Calculated properties

Within r2SCAN on HSE06 geometries, a C-on-O substitution next to a Sn-on-Si substitution in quartz (silicon(IV) oxide) (P3221) (charge -1, spin 1/2, about C1 symmetry, nucleus: O with 2 Si at 1.60 to 1.61 Å, 3.22 Å from the atom with the most spin) (remark: in a test radical the isotropic part was over 25% off the all-electron value) is found to have an isotropic ¹⁷O hyperfine constant A_iso of -5.28 MHz and a uniaxial hyperfine constant b of the oxygen-17 nucleus (A∥ = a + 2b) of -1.12 MHz.
A Mg-on-Hf substitution in monoclinic hafnium dioxide (charge -1, spin 1/2, about C1 symmetry, nucleus: O with 2 Hf at 2.16 to 2.23 Å and 1 Mg at 2.17 Å, with the most spin) was studied in r2SCAN on HSE06 geometries (remark: this charge is never the stable one; in a test radical the isotropic part was over 25% off the all-electron value), where its isotropic ¹⁷O hyperfine constant A_iso equals -89.2 MHz and its uniaxial hyperfine constant b of the oxygen-17 nucleus (A∥ = a + 2b) equals -115 MHz.